DFT results

ZrRuAl (P31m, #157), zinc incorporated on the aluminum sublattice, 1 of 9 replaced | HSE06 hybrid DFT | average DOS within approximately ±0.4 eV of the Fermi level 0.566 states/eV per atom
CoAuIn (Imma) | DFT (PBEsol) | average DOS within approximately ±0.4 eV of the Fermi level 0.913 states/eV per atom | spin polarisation of the electronic states near the Fermi level -47.64 % | largest local magnetic moment (spin contribution) 0.812 Bohr magnetons